First-principles data

formula & symmetry & method & remark & net magnetic moment μ [Bohr magnetons per atom] \\
\hline
ScCdIn2 & No. 123 & r2SCAN & - & 0.00 \\
Ta2Nb2C3 & No. 166 & r2SCAN & - & 0.00 \\
A-type lanthanum oxide & - & r2SCAN+rVV10 & - & 0.00 \\
GaAsO4 & C2221 & r2SCANh & - & 0.00 \\
CaNb2O4 & No. 57 & r2SCAN & - & 0.00 \\
GeSi3O8 & No. 154 & r2SCAN & - & 0.00 \\
Dy2ZrS5 & No. 62 & HSE06 & 4f moments left out & 0.00 \\
AgGaTeS & No. 24 & r2SCAN & - & 0.00 \\
La2Pd3Si & No. 25 & r2SCAN & - & 0.00 \\
Sr3Mo2O7 & No. 15 & r2SCAN+U & - & 0.00 \\
AuSi & No. 194 & r2SCAN & - & 0.00 \\
Fe4GeAs3 & No. 6 & r2SCAN & - & 0.00 \\
LuZn3GaO6 & No. 160 & r2SCAN & - & 0.00 \\
hexagonal Sm(OH)3 & - & HSE06+D3 & 4f moments left out & 0.00 \\
Ti2Sn3 & No. 83 & PBEsol & - & 0.00 \\
SrGeSe2 & No. 26 & r2SCAN & - & 0.00 \\